DFT results

A substitutional lanthanum impurity at the indium site (La_In) in bixbyite In2O3 in Ia-3, no. 206 (Wyckoff 24d, x = 0.28, y = 0, z = 0.25) was studied in DD-RSH-CAM, where its emission width at 300 K (electron capture at charge +1) equals 0.67 eV.